At the r²SCAN-D4//ωB97X-D3(BJ) level, the gas-phase dissociative ionization e⁻ + Cr(acac)2 → Cr(acac)⁺ + acac + 2 e⁻ (acac: acetylacetonato) (remark: not checked against measurements) shows a thermodynamic threshold (T = 0 K) of 10.92 eV.
According to ωB97M-V//ωB97X-D3(BJ), electron-impact cracking of S(NH<sub>2</sub>)<sub>2</sub> gas to H<sub>2</sub>NS⁺ + NH<sub>2</sub> + 2e⁻ (remark: not checked against measurements) has a thermodynamic threshold (T = 0 K) of 11.21 eV.
According to ωB97M-V//ωB97X-D3(BJ), the gas-phase dissociative electron attachment e⁻ + MoCl5(NMe3) → MoCl5⁻ + NMe3 (remark: not checked against measurements) has a thermodynamic threshold (T = 0 K) of -3.50 eV.
At the B2GP-PLYP-D3(BJ)//ωB97X-D3(BJ) level, the gas-phase dissociative electron attachment e⁻ + SiH(NH2)3 → SiH(NH2)2 + NH2⁻ (remark: not checked against measurements) shows a thermodynamic threshold (T = 0 K) of 4.03 eV.
According to B2GP-PLYP-D3(BJ)//ωB97X-D3(BJ), the gas-phase dissociative ionization e⁻ + APTES → CH3CH2OSi(CH2CH2)(OCH2CH3)2 + CH2NH2⁺ + 2 e⁻ (parent molecule: (3-aminopropyl)triethoxysilane) (remark: not checked against measurements) has a thermodynamic threshold (T = 0 K) of 9.53 eV.
At the r²SCAN-D4//ωB97X-D3(BJ) level, the gas-phase dissociative ionization e⁻ + cyclohexanone → C6H9O⁺ (SMILES O=C1[CH]CCCC1) (rearranged) + H + 2 e⁻ shows a thermodynamic threshold (T = 0 K) of 10.99 eV.
At the PBE0-D3(BJ)//ωB97X-D3(BJ) level, the dipolar dissociation (DD) channel e⁻ + NbI<sub>4</sub> → I⁻ + [NbI<sub>3</sub>]⁺ + e⁻ (gas phase) (remark: not checked against measurements) shows a thermodynamic threshold (T = 0 K) of 7.33 eV.
According to r²SCAN-D4//ωB97X-D3(BJ), the gas-phase ion-pair formation e⁻ + IrO2Cl2 → IrO2Cl⁺ + Cl⁻ + e⁻ (remark: not checked against measurements) has a thermodynamic threshold (T = 0 K) of 8.20 eV.
According to PBE0-D3(BJ)//ωB97X-D3(BJ), the gas-phase dissociative ionization e⁻ + HfCl4(NMe3) → HfCl4 + NMe3⁺ + 2 e⁻ (remark: not checked against measurements) has a thermodynamic threshold (T = 0 K) of 8.58 eV.
According to PBE0-D3(BJ)//ωB97X-D3(BJ), RuOI⁻ formation by electron attachment to gas-phase RuO<sub>2</sub>I with loss of a neutral oxygen atom (remark: not checked against measurements) has a thermodynamic threshold (T = 0 K) of 2.22 eV.
At the CCSD(T)//ωB97X-D3(BJ) level, the gas-phase dissociative ionization e⁻ + InMe2(nPr) → InMe2 + nPr⁺ (rearranged) + 2 e⁻ (remark: not checked against measurements) shows a thermodynamic threshold (T = 0 K) of 9.86 eV.
At the ωB97M-V//ωB97X-D3(BJ) level, the gas-phase dissociative electron attachment e⁻ + Ir(dmae)2 → Ir(dmae) + dmae⁻ (dmae: 2-dimethylaminoethoxo) (remark: not checked against measurements) shows a thermodynamic threshold (T = 0 K) of 4.08 eV.
According to B2GP-PLYP-D3(BJ)//ωB97X-D3(BJ), the gas-phase dissociative electron attachment e⁻ + W(NtBu)(NMe2) → W(NMe2)⁻ + NtBu (remark: not checked against measurements; a ground state's spin is unsure) has a thermodynamic threshold (T = 0 K) of 5.29 eV.
At the PBE0-D3(BJ)//ωB97X-D3(BJ) level, the gas-phase ion-pair formation e⁻ + MoCl2(CO)3 → MoCl2(CO)2⁻ + CO⁺ + e⁻ (remark: not checked against measurements; a ground state's spin is unsure) shows a thermodynamic threshold (T = 0 K) of 12.18 eV.
According to r²SCAN-D4//ωB97X-D3(BJ), the gas-phase ion-pair formation e⁻ + VCl3I → VCl2I⁺ + Cl⁻ + e⁻ (remark: not checked against measurements) has a thermodynamic threshold (T = 0 K) of 8.48 eV.
At the PBE0-D3(BJ)//ωB97X-D3(BJ) level, the gas-phase dissociative ionization e⁻ + CoCp(CO) → CoCp⁺ + CO + 2 e⁻ (remark: not checked against measurements) shows a thermodynamic threshold (T = 0 K) of 8.74 eV.
At the B2GP-PLYP-D3(BJ)//ωB97X-D3(BJ) level, the gas-phase ion-pair formation e⁻ + HfF(NMe2) → HfF⁺ + NMe2⁻ + e⁻ (remark: not checked against measurements) shows a thermodynamic threshold (T = 0 K) of 10.71 eV.
According to r²SCAN-D4//ωB97X-D3(BJ), the gas-phase ion-pair formation e⁻ + WOCl4(SMe2) → WOCl4⁻ + Me2S⁺ + e⁻ (remark: not checked against measurements) has a thermodynamic threshold (T = 0 K) of 5.70 eV.
At the B2GP-PLYP-D3(BJ)//ωB97X-D3(BJ) level, the gas-phase dissociative ionization e⁻ + Nb(OEt)2 → Nb(OEt)⁺ + OEt + 2 e⁻ (remark: not checked against measurements; a structure keeps a stray imaginary mode) shows a thermodynamic threshold (T = 0 K) of 11.21 eV.
At the r²SCAN-D4//ωB97X-D3(BJ) level, the gas-phase dissociative electron attachment e⁻ + Ta(O)Me3 → TaMe3 + O⁻ (remark: not checked against measurements; a ground state's spin is unsure) shows a thermodynamic threshold (T = 0 K) of 7.26 eV.
At the ωB97M-V//ωB97X-D3(BJ) level, the gas-phase ion-pair formation e⁻ + V(vinyl)Cl3 → V(vinyl)Cl2⁺ + Cl⁻ + e⁻ (remark: not checked against measurements; a ground state's spin is unsure) shows a thermodynamic threshold (T = 0 K) of 7.89 eV.
At the r²SCAN-D4//ωB97X-D3(BJ) level, the dissociative (e,2e) ionization of gas-phase Fe(PF<sub>3</sub>) to Fe⁺ and neutral PF<sub>3</sub> (remark: not checked against measurements; a ground state's spin is unsure) shows a thermodynamic threshold (T = 0 K) of 8.53 eV.
According to PBE0-D3(BJ)//ωB97X-D3(BJ), the gas-phase dissociative electron attachment e⁻ + TMDSO → (CH3)2SiHOSi(CH3)2 + H⁻ (parent molecule: 1,1,3,3-tetramethyldisiloxane) (remark: not checked against measurements) has a thermodynamic threshold (T = 0 K) of 3.22 eV.
According to B2GP-PLYP-D3(BJ)//ωB97X-D3(BJ), GeHI<sub>2</sub>⁻ formation by electron attachment to gas-phase GeHI<sub>3</sub> with loss of a neutral iodine atom (remark: not checked against measurements) has a thermodynamic threshold (T = 0 K) of -0.59 eV.
According to r²SCAN-D4//ωB97X-D3(BJ), the gas-phase ion-pair formation e⁻ + ZrCl(NMe2) → ZrCl⁺ + NMe2⁻ + e⁻ (remark: not checked against measurements; a ground state's spin is unsure) has a thermodynamic threshold (T = 0 K) of 10.10 eV.
According to PBE0-D3(BJ)//ωB97X-D3(BJ), the gas-phase dissociative electron attachment e⁻ + Hf(SMe)4 → Hf(SMe)3 + SMe⁻ (remark: not checked against measurements) has a thermodynamic threshold (T = 0 K) of 2.25 eV.
According to PBE0-D3(BJ)//ωB97X-D3(BJ), the reaction C<sub>2</sub>F<sub>6</sub>(g) + e⁻ → C<sub>2</sub>F<sub>5</sub>(g) + F⁻(g) (parent molecule: hexafluoroethane) (remark: not checked against measurements) has a thermodynamic threshold (T = 0 K) of 1.96 eV.
At the PBE0-D3(BJ)//ωB97X-D3(BJ) level, electron-impact cracking of SiCl<sub>2</sub>(C<sub>2</sub>H<sub>4</sub>) gas to SiCl<sub>2</sub>⁺ + C<sub>2</sub>H<sub>4</sub> + 2e⁻ (remark: not checked against measurements) shows a thermodynamic threshold (T = 0 K) of 10.62 eV.
According to PBE0-D3(BJ)//ωB97X-D3(BJ), B(CF<sub>3</sub>)Cl⁺ formation from gas-phase B(CF<sub>3</sub>)Cl<sub>2</sub> (e⁻ + B(CF<sub>3</sub>)Cl<sub>2</sub> → B(CF<sub>3</sub>)Cl⁺ + Cl + 2e⁻) (remark: not checked against measurements) has a thermodynamic threshold (T = 0 K) of 13.41 eV.
At the B2GP-PLYP-D3(BJ)//ωB97X-D3(BJ) level, the gas-phase dissociative ionization e⁻ + ZrF4(NCMe) → ZrF4 + MeCN⁺ + 2 e⁻ (NCMe: acetonitrile) (remark: not checked against measurements) shows a thermodynamic threshold (T = 0 K) of 12.87 eV.
According to r²SCAN-D4//ωB97X-D3(BJ), the gas-phase dissociative electron attachment e⁻ + Si(iBu)F2 → SiF2 + iBu⁻ (remark: not checked against measurements) has a thermodynamic threshold (T = 0 K) of 1.87 eV.
According to PBE0-D3(BJ)//ωB97X-D3(BJ), the process e⁻ + Mo(CO)3(NH3) → Mo(CO)3⁻ + NH3 (DEA, gas phase) (remark: not checked against measurements) has a thermodynamic threshold (T = 0 K) of 0.01 eV.